Simulation summary

| Formula | Space group | System | Functional | Result | measured |
|---|---|---|---|---|---|
| GaAgTl2F6 | Fm-3m | - | DFT (r2SCAN) | calculated density 7.31 g/cm^3; energy above the convex hull of competing phases -22 meV per atom; cohesion energy 3.75 eV per atom | - |
| trigonal Na3InCl6 | P-31c | - | DFT (PBE) | calculated density 2.45 g/cm^3; energy above the convex hull of competing phases -15 meV per atom; cohesion energy 3.00 eV per atom | - |
| ReMoRbAs2 | P-6m2 | - | DFT (r2SCAN) | calculated density 5.89 g/cm^3; energy above the convex hull of competing phases -15 meV per atom; cohesion energy 4.31 eV per atom | - |
| OsLi3O4 | P2/c | - | DFT (r2SCAN) | calculated density 6.33 g/cm^3; cohesion energy 4.82 eV per atom | - |
| TaBa2TlO6 | Fm-3m | - | DFT (r2SCAN) | calculated density 8.38 g/cm^3; energy above the convex hull of competing phases -35 meV per atom; cohesion energy 5.79 eV per atom | - |
| Chevrel-phase Mo3Se4 | - | - | DFT (r2SCAN) | calculated density 6.46 g/cm^3; cohesion energy 4.46 eV per atom; density of states at the Fermi level 0.507 per eV per atom | density = 6.8 g/cm³ (X-ray density from lattice parameters) |
| Mn2NaKO4 | C2/m | - | r2SCAN+U+rVV10 | calculated density 4.20 g/cm^3; energy above the convex hull of competing phases 11 meV per atom | - |
| Ba4NI4Cl | I222 | - | r2SCAN+rVV10 | calculated density 4.59 g/cm^3; energy above the convex hull of competing phases 21 meV per atom; cohesion energy 4.04 eV per atom | - |
| AlMnOs2 | Fm-3m | - | DFT (r2SCAN) | calculated density 14.48 g/cm^3; cohesion energy 6.09 eV per atom; density of states at the Fermi level 0.361 per eV per atom | - |
| Na7K5O6 | P1 | non-spin-polarized | DFT (r2SCAN) | calculated density 2.37 g/cm^3; cohesion energy 2.83 eV per atom | - |
| FeCsCl4 | Cmcm | - | r2SCAN+U+rVV10 | calculated density 3.07 g/cm^3 | FeCsCl4 (BaSO4 type, Pnma): density = 2.74 g/cm³ (single crystal) |
| Y2Rb3H8 | I4/mmm | - | DFT (PBE) | calculated density 3.22 g/cm^3; energy above the convex hull of competing phases 88 meV per atom; cohesion energy 2.56 eV per atom; density of states at the Fermi level 0.19 per eV per atom | - |
| PbBaO2 | Cc | - | DFT (r2SCAN) | calculated density 7.71 g/cm^3; energy above the convex hull of competing phases -13 meV per atom; cohesion energy 4.67 eV per atom | - |
| antiperovskite SnCa3N | - | - | DFT (PBE) | calculated density 3.56 g/cm^3; energy above the convex hull of competing phases -89 meV per atom; cohesion energy 3.64 eV per atom; density of states at the Fermi level 0.86 per eV per atom | - |
| Tc2WO6 | P42/mnm | - | DFT (r2SCAN) | calculated density 8.04 g/cm^3; cohesion energy 5.99 eV per atom; density of states at the Fermi level 0.085 per eV per atom | - |
| RbAlF4 | P4/mmm | - | r2SCAN+rVV10 | calculated density 3.79 g/cm^3; cohesion energy 5.05 eV per atom | - |